hexagonal AuCu [No. 187] / LAK / D(E) averaged from about 0.2 eV below to about 0.2 eV above EF: 0.290 states/eV per atom / Fermi-surface average of vF: 11.96 10⁵ m/s
tetragonal ZrNi2P2 [No. 139], -0.5% biaxial strain in the (100) plane / DFT-r2SCAN / D(E) averaged from about 0.2 eV below to about 0.2 eV above EF: 0.321 states/eV per atom / energy relative to the unstrained structure: 0.652 meV/atom / avg. in-plane stress (+ = tension): -1.783 GPa